Calculated properties

the transition state of the gas-phase oxidative addition MoHCp(CO)2 + CH3CH2I → MoH(C2H5)CpI(CO)2 (singlet path) was studied in ωB97X-D3(BJ), where its C-I distance (breaking bond) equals 2.63 Å, its C-I Mayer bond order (breaking bond) equals 0.51, its Mo-C distance (forming bond) equals 3.00 Å, its Mo-C Mayer bond order (forming bond) equals 0.34, its Mo-I distance (forming bond) equals 2.79 Å and its Mo-I Mayer bond order (forming bond) equals 0.70.